Simulation summary

Formula & System & Functional & Remark & Total magnetic moment in charge state -1 [μ_B] \\
\hline
ZnTe & defect pair of Al at the Zn position and a missing Te atom & HSE06 & the host may rearrange around Al_Zn–v_Te(-1); Al_Zn–v_Te can rearrange into a lower defect & 0 \\